Computed values

## LiMnF3 (P3c1)
r2SCAN+U results
D_calc: 3.47 g cm⁻³
ΔE vs. competing phases: 55 meV atom⁻¹

## BaSrLa4Be2O10 (P2_1)
r2SCAN results
volume: 13.7 Å³ per atom

## Cu2HgSiSe4 (Pmn2_1)
HSE06 with spin-orbit coupling where it matters, over all directions results
m_e*: 0.13 m_0

## WSi2 (Fddd)
r2SCAN results
D_calc: 9.92 g cm⁻³
ΔE vs. competing phases: 26 meV atom⁻¹
cohesive energy: 6.05 eV/atom
electronic density of states at the Fermi level N(E_F): 0.04 per eV per atom
experiment: WSi2 (tetragonal MoSi2 type, I4/mmm): density 9.88 g/cm³

## NaCaBiTi3O3F12 (Cc)
r2SCANh, of the electrons alone, at long wavelengths results
refractive index n: 1.655
linear birefringence: 0.192

## MgHg3S4 (I-42m), temperature: 900, bands: hse06, carriers: electrons, doping: 19
AMSET without the carriers' screening of phonons (r2SCAN's bands fitted to HSE06's, with spin-orbit coupling) results
Seebeck coefficient calculated with AMSET at 900 K and an electron concentration of 10¹⁹ cm⁻³: -208 μV/K
maximum n-type power factor at 900 K (AMSET): 3.1 μW/(cm K²)
maximum n-type power factor along the best axis at 900 K (AMSET): 3.2 μW/(cm K²)
n-type power factor anisotropy at 900 K (AMSET, best-axis peak over worst-axis value at the same doping): 1.0
peak n-type ZT at 900 K with an assumed lattice thermal conductivity: 0.23

## GeSb2 (P-3m1)
r2SCAN+rVV10, from the Fermi surface results
⟨ħω_p⟩: 6.40 eV

## BaPt5Si (100) (P4/mmm)
PBEsol results
surface energy γ: 0.53 J/m^2

## Mg4InAsSe4 (R3m)
TASK results
calculated TASK band gap indirectness (E_dir − E_g): 0.00 eV

## Zr2MoN4 (Pnma)
HSE06 results
net spin moment: 0.00 μB/atom

## CsAg2TaTe4 (Pna2_1)
r2SCAN results
ΔH_f: -0.56 eV/atom

## antiperovskite Ba3SnO
r2SCAN+rVV10 results
⟨σ_abs⟩/V over the 400–700 nm band for a small sphere in H₂O: 18.9 μm² per μm³

## Ga2Al2C3 (R-3m)
G0W0 from r2SCAN (with r2SCAN's spin-orbit coupling added) results
minimum vertical band gap from one-shot GW with spin-orbit coupling: 2.90 eV
smallest vertical gap minus band gap by single-shot GW including spin-orbit effects: 1.62 eV

## LaNdAl2O6 (R32)
HSE06 results
volume: 10.7 Å³ per atom

## SrIrAs (P4/nmm)
r2SCAN+rVV10 results
net spin moment: 0.00 μB/atom

## Cu2In3Ga (P-4m2)
r2SCAN results
rms Fermi velocity: 12.42 10⁵ m/s
intraband plasma frequency for a-axis polarisation: 8.10 eV
plasma frequency ω_p along b: 8.10 eV
ω_p,c: 7.84 eV